Calculated properties

Within rev-vdW-DF2, the clean Re(0001) surface with adsorbed C6H5NH2 (adsorbed without dissociation, 0.95/nm²) (remark: the same calculation in r2SCAN+rVV10 missed its lab check) is found to have an adsorption energy (negative if bound) of -2.66 eV.
Within detailed balance with unit sticking on optB88-vdW//rev-vdW-DF2, adsorbed CH₃OH on the Mo–Si-terminated t-MoSi₂(110) surface (t = tetragonal) (remark: the same calculation in rev-vdW-DF2 missed its lab check on binding energies) is found to have a log10 of the desorption rate constant in s⁻¹ (200 °C) of 7.3, a log10 of the desorption rate constant in s⁻¹ (300 °C) of 8.8 and a log10 of the desorption rate constant in s⁻¹ (400 °C) of 9.8.